DFT results

formula, space group, method, result
C18H2BrClF10, "P-1, triclinic", r2SCAN+rVV10, modulus of the chlorine nuclear quadrupole coupling e²Qq/h 72.2 MHz; frequency of the uppermost Cl NQR line 36.2 MHz
BiCuS3, Pnma, r2SCAN meta-GGA, modulus of the copper nuclear quadrupole coupling e²Qq/h 29.1 MHz; frequency of the uppermost Cu NQR line 15.5 MHz
Ce2I3Cl3, P-6, r2SCAN+U, modulus of the chlorine nuclear quadrupole coupling e²Qq/h 12.5 MHz; frequency of the uppermost Cl NQR line 6.25 MHz
rammelsbergite (NiAs2), Pnnm, r2SCAN meta-GGA, modulus of the arsenic nuclear quadrupole coupling e²Qq/h 52.9 MHz; frequency of the uppermost As NQR line 27.1 MHz
La(CO3)(OH), P212121, r2SCAN meta-GGA, modulus of the hydrogen nuclear quadrupole coupling e²Qq/h 0.275 MHz; frequency of the uppermost H NQR line 0.208 MHz; electric field gradient (EFG) Vzz at carbon nuclei 3.01 ×10²¹ V/m²; asymmetry parameter of the electric field gradient at C 0.08
LaCuZn, Pnma, r2SCAN meta-GGA, modulus of the copper nuclear quadrupole coupling e²Qq/h 27.3 MHz; frequency of the uppermost Cu NQR line 13.7 MHz; electric field gradient (EFG) Vzz at zinc nuclei 2.67 ×10²¹ V/m²; asymmetry parameter of the electric field gradient at Zn 0.26; modulus of the zinc nuclear quadrupole coupling e²Qq/h 7.88 MHz; frequency of the uppermost Zn NQR line 2.34 MHz
TaNbNiP, P21/m, r2SCAN meta-GGA, modulus of the niobium nuclear quadrupole coupling e²Qq/h 11.8 MHz; frequency of the uppermost Nb NQR line 1.86 MHz; electric field gradient (EFG) Vzz at nickel nuclei -1.74 ×10²¹ V/m²; asymmetry parameter of the electric field gradient at Ni 0.70; modulus of the nickel nuclear quadrupole coupling e²Qq/h 6.81 MHz; frequency of the uppermost Ni NQR line 3.67 MHz
Zr2NbZn6, "P6/mmm, hexagonal", r2SCAN meta-GGA, modulus of the niobium nuclear quadrupole coupling e²Qq/h 115 MHz; frequency of the uppermost Nb NQR line 19.1 MHz; electric field gradient (EFG) Vzz at zinc nuclei 4.90 ×10²¹ V/m²; asymmetry parameter of the electric field gradient at Zn 0.10; modulus of the zinc nuclear quadrupole coupling e²Qq/h 14.4 MHz; frequency of the uppermost Zn NQR line 4.33 MHz